{"formula": "clean Si(001)-2×1, strained by −1.5% in its plane", "case": "reaction SiH2Cl2(g) → SiH2Cl* + Cl* (dissociative adsorption; the two halves go to the two atoms of one dimer) at whichever two nearby dimer atoms give the lowest path (bare Si and bare Si), 2.29 nm² cell", "xc": "r²SCAN+rVV10", "TS distance between the two Si atoms that become bonded [angstrom]": 2.83, "transition-state interatomic distance of the Cl–Si bond made in the reaction [angstrom]": 2.33, "transition-state interatomic distance of the Si–Cl bond broken in the reaction [angstrom]": 2.21, "lower bound on ν‡ (imaginary mode, absolute value) [cm^-1]": 58}
{"formula": "strained Si0.5Ge0.5(001)-(2×1):H, lattice-matched in plane to Si (−2.0%), with the reaction site excluded from the H coverage", "case": "reaction SiH2Cl2(g) → SiH2Cl* + Cl* (dissociative adsorption) at the two atoms of one dimer (bare Si and bare Si), 2.36 nm² cell", "xc": "r²SCAN+rVV10", "remark": "one random arrangement of the alloy", "TS distance between the two Si atoms that become bonded [angstrom]": 2.98, "transition-state interatomic distance of the Cl–Si bond made in the reaction [angstrom]": 2.38, "transition-state interatomic distance of the Si–Cl bond broken in the reaction [angstrom]": 2.18, "lower bound on ν‡ (imaginary mode, absolute value) [cm^-1]": 62}